formula, case, theory, remark, result
H2O + Si(OH)3(SiH2F) → SiH3F + Si(OH)4 (in water), "undissociated molecules at 1 mol/L in pure water, no explicit solvent", r2SCAN-D4/SMD//B3LYP-D4, checked against only a few measurements, reaction free energy at 25 °C -132.2 kJ/mol
adsorbate-free GaN(10-10), "reaction NH3(g) → NH2* + H* (dissociative adsorption; NH2 goes to the Sc atom and H to the N atom) at two bonded surface atoms (bare Sc and bare N), 1.32 nm² cell", r2SCAN+rVV10, not checked against measurements, "E_ads before reaction (negative = bound) -1.57 eV; overall reaction energy, from the separated reactants to the product -1.83 eV"
the reaction Ni(iPr-amd)2* → Ni(CH3CH(CH3)NC(CH3)NC(CH3)CH3)(iPr-amd)* + H* on Al/Ni-terminated NiAl(110) precovered with 0.6 iPr-amd per nm², "1.64 nm² cell, iPr-amd: N,N'-diisopropylacetamidinate", harmonic transition-state theory on rev-vdW-DF2, "this method missed its lab check on clean surfaces' barriers; the layer rearranges into a higher form than its reference, and a lower one may exist; may be too fast, as any rise to the separated fragments isn't counted", log10 k_f(200 °C) in s⁻¹ 0.5; log10 k_f(300 °C) in s⁻¹ 2.7; log10 k_f(400 °C) in s⁻¹ 4.3
a-Ga-Zn-O (cation ratio Ga:Zn = 5:1), "Ga atom (bonded to 4 O; 3.69 Å from the defect) at an O vacancy (charge +2; the missing O was bonded to 3 Ga; nearest metals Ga at 1.8 Å, Ga at 2.0 Å, Ga at 2.4 Å, Ga at 3.2 Å and Ga at 3.2 Å)", LAK on r2SCAN geometries, such values missed their lab check; a learned potential made the glass, gallium-71 quadrupolar coupling C_Q 18.4 MHz